formula & case & theory & remark & ¹⁷O quadrupolar coupling constant C_Q [MHz] \\
\hline
low-density amorphous InGaZnO4 (5.53 g/cm³) & O atom (bonded to 1 Ga and 2 Zn; to 1 Ga and 3 Zn without the defect; 3.49 Å from the defect) at interstitial H (charge -1; as a hydroxyl; nearest metals Ga at 2.2 Å, Zn at 2.4 Å, In at 2.7 Å, Ga at 2.8 Å and Zn at 2.9 Å) & HSE06 on r2SCAN geometries & such values missed their lab check; a learned potential made the glass; metals trap two of the electrons, and in HSE06 such forms are almost never as stable as charge +1; includes a lasting rearrangement of the glass; the sign means little, as η is near 1 & 4.71 \\